crystal, system, method, remark, result
gas-phase reaction Al(C2H5)Cl2 → AlHCl2 + C2H4, -, PBE0-D3(BJ), the same calculation in ωB97M-V missed its lab check on main-group barriers, "single-step activation enthalpy at 298 K 148.1 kJ/mol; one-step entropy of activation (298 K, 1 bar) -20 J/(mol K)"
gas-phase reaction Zr(NMe2)4 + HF → ZrF(NMe2)3 + HNMe2, -, r2SCAN-D4//PBE0-D3(BJ), not checked against measurements; the reactants first form a complex; the barrier from the reactants' complex may be much higher, one-step activation enthalpy at 298 K relative to the separated reactants -61.1 kJ/mol
the gas-phase reaction BMe2Et → BHMe2 + C2H4, -, ωB97M-V, this method missed its lab check, "single-step enthalpy barrier at 298 K 148.0 kJ/mol; Δ‡G (one step, 298 K, 1 bar) 156 kJ/mol; Δ‡G (one step, 500 K, 1 bar) 160 kJ/mol; Δ‡G (one step, 700 K, 1 bar) 164 kJ/mol; activation entropy ΔS‡ at T = 298 K and p = 1 bar for a single step -28 J/(mol K)"
gas-phase reaction Al(N(CH3)2)2I → AlH(N(CH3)2)I + CH3NCH2, -, PBE0-D3(BJ), the same calculation in ωB97M-V missed its lab check on main-group barriers; the saddle lies below the separated products, "single-step activation enthalpy at 298 K 166.9 kJ/mol; one-step entropy of activation (298 K, 1 bar) 8 J/(mol K)"
gas-phase reaction ZnMe(O2CH) → ZnHMe + CO2, -, r2SCAN-D4//PBE0-D3(BJ), not checked against measurements, single-step enthalpy barrier at 298 K 121.7 kJ/mol
gas-phase reaction AlH2(CH3CH(CH3)O) → AlH3 + CH3C(CH3)O, -, rev-vdW-DF2//PBE0-D3(BJ), the same calculation in ωB97M-V missed its lab check on main-group barriers; the saddle lies below the separated products, single-step activation enthalpy at 298 K 113.3 kJ/mol
gas-phase reaction between InCl3 and atomic H yielding InCl2 and HCl by abstraction, -, CCSD(T)//ωB97X-D3(BJ), "the same calculation in ωB97M-V missed its lab check on activation energies; its basis overbinds saddles with such heavy atoms, so the barrier is probably too low", H(TS) − H(separated reactants) at 298 K on the doublet (S = 1/2) surface 4.0 kJ/mol
gas-phase reaction Si3H8 + H2O → SiH(SiH3)2(OH) + H2, -, ωB97M-V//PBE0-D3(BJ), not checked against measurements; the barrier from the reactants' complex may be much higher, "one-step activation enthalpy at 298 K relative to the separated reactants 147.0 kJ/mol; Gibbs free energy of activation at 298 K and 1 bar (one step, relative to separated reactants) 189 kJ/mol; Gibbs free energy of activation at 500 K and 1 bar (one step, relative to separated reactants) 219 kJ/mol; Gibbs free energy of activation at 700 K and 1 bar (one step, relative to separated reactants) 248 kJ/mol"
the gas-phase protolysis WCl5 + (CH3)3CNH2 → W((CH3)3CNH)Cl4 + HCl, -, PBE0-D3(BJ)//ωB97X-D3(BJ), the same calculation in ωB97M-V missed its lab check on activation energies; strong spin-orbit coupling is left out, H(TS) − H(separated reactants) at 298 K on the doublet (S = 1/2) surface 4.0 kJ/mol
gas-phase reaction Ni(Me-amd)2 → NiH(Me-amd) + CH3NC(CH3)NCH2, "Me-amd: N,N'-dimethylacetamidinate", r2SCAN+rVV10//ωB97M-V, "the same calculation in ωB97M-V missed its lab check on main-group barriers; the saddle lies below the separated products; a bond opens before this saddle, over an unknown barrier; the products need a change of spin", single-step activation enthalpy at 298 K 110.3 kJ/mol
gas-phase reaction Si(OCH3)3(CH2CH2CH3) + HOSiH2OSiH2OH → Si(OCH3)2(CH2CH2CH3)(OSiH2OSiH2OH) + CH3OH, path: proton relay through the neighboring OH; second reactant: a molecular model of a pair of neighbouring silanols; surface modeled: silica, PBE0-D3(BJ)//ωB97X-D3(BJ), not checked against measurements; the direct proton transfer may be lower, enthalpy of the singlet transition state relative to the separated reactants at 298 K 60.4 kJ/mol
gas-phase reaction HfCp2(OiPr)2 → HfCp2H(OiPr) + Me2CO, -, ωB97M-V//PBE0-D3(BJ), not checked against measurements, "single-step enthalpy barrier at 298 K 210.6 kJ/mol; Δ‡G (one step, 298 K, 1 bar) 213 kJ/mol; Δ‡G (one step, 500 K, 1 bar) 214 kJ/mol; Δ‡G (one step, 700 K, 1 bar) 214 kJ/mol"
gas-phase reaction Sn(NEtMe)4 + H2O → Sn(NEtMe)3(OH) + HNEtMe, -, ωB97M-V//PBE0-D3(BJ), not checked against measurements; the reactants first form a complex; the barrier from the reactants' complex may be much higher, "one-step activation enthalpy at 298 K relative to the separated reactants -1.4 kJ/mol; Gibbs free energy of activation at 298 K and 1 bar (one step, relative to separated reactants) 51 kJ/mol; Gibbs free energy of activation at 500 K and 1 bar (one step, relative to separated reactants) 86 kJ/mol; Gibbs free energy of activation at 700 K and 1 bar (one step, relative to separated reactants) 120 kJ/mol"
gas-phase reaction Y(vinyl)3 → YH(vinyl)2 + C2H2, -, PBE0-D3(BJ), not checked against measurements; the saddle lies below the separated products, single-step enthalpy barrier at 298 K 155.9 kJ/mol; activation entropy ΔS‡ at T = 298 K and p = 1 bar for a single step -3 J/(mol K)
gas-phase reaction Bi(NEtMe)3 → BiH(NEtMe)2 + MeN=CHMe, -, CCSD(T)//PBE0-D3(BJ), not checked against measurements, single-step enthalpy barrier at 298 K 192.9 kJ/mol
the gas-phase insertion Pt(MeCp)(CH3)3 + SiCl2 → Pt(SiCl2CH3)(MeCp)(CH3)2, -, ωB97M-V//ωB97X-D3(BJ), this method missed its lab check on activation energies, enthalpy of the singlet transition state relative to the separated reactants at 298 K 103.5 kJ/mol
gas-phase addition reaction of MoO2I2 with SiH4 giving MoH(O)(SiH3O)I2, -, PW6B95-D3(BJ)//ωB97X-D3(BJ), not checked against measurements, enthalpy of the singlet transition state relative to the separated reactants at 298 K 74.5 kJ/mol
gas-phase reaction AlH2(MeCp) → AlH3 + cyclo[C(CH2)CHCHCHCH], -, PBE0-D3(BJ), "the same calculation in ωB97M-V missed its lab check on main-group barriers; the saddle lies below the separated products; a bond opens before this saddle, over an unknown barrier", "single-step activation enthalpy at 298 K 190.5 kJ/mol; one-step entropy of activation (298 K, 1 bar) -4 J/(mol K)"
gas-phase reaction HN(CH3)2 + SiH(NH2)3 → H2 + Si(NH2)3(N(CH3)2), second reactant: a molecular model of a hydride on nitride; surface modeled: silicon nitride, PBE0-D3(BJ)//ωB97X-D3(BJ), not checked against measurements, enthalpy of the singlet transition state relative to the separated reactants at 298 K 95.4 kJ/mol
gas-phase reaction Mo(NEtMe)5 → MoH(NEtMe)4 + MeN=CHMe, -, ωB97M-V//PBE0-D3(BJ), not checked against measurements, "single-step enthalpy barrier at 298 K 115.8 kJ/mol; Δ‡G (one step, 298 K, 1 bar) 122 kJ/mol; Δ‡G (one step, 500 K, 1 bar) 124 kJ/mol; Δ‡G (one step, 700 K, 1 bar) 126 kJ/mol"
gas-phase abstraction Ru(PhEt)(chd) + CH3 → Ru(cyclo[C(CHCH3)CHCHCHCHCH])(chd) + CH4, "PhEt: ethylbenzene, chd: 1,3-cyclohexadiene", PBE0-D3(BJ)//ωB97X-D3(BJ), the same calculation in ωB97M-V missed its lab check on activation energies, H(TS) − H(separated reactants) at 298 K on the doublet (S = 1/2) surface 24.4 kJ/mol
gas-phase silylation Rh(EtCp)(CO)2 + SiH4 → Rh(SiH3)(CO)2 + EtCpH, EtCpH: 1-ethylcyclopentadiene, PBE0-D3(BJ)//ωB97X-D3(BJ), "not checked against measurements; the saddle lies below the separated products; part of the path wasn't followed, so the barrier may be higher", enthalpy of the singlet transition state relative to the separated reactants at 298 K 118.3 kJ/mol
gas-phase reaction TeH(NHMe) → Te + MeNH2, -, ωB97M(2)//PBE0-D3(BJ), not checked against measurements; the products need a change of spin, single-step enthalpy barrier at 298 K 146.3 kJ/mol
the gas-phase reaction SiF3(OtBu) → SiF3(OH) + Me2C=CH2, -, CCSD(T)//PBE0-D3(BJ), not checked against measurements, single-step enthalpy barrier at 298 K 215.2 kJ/mol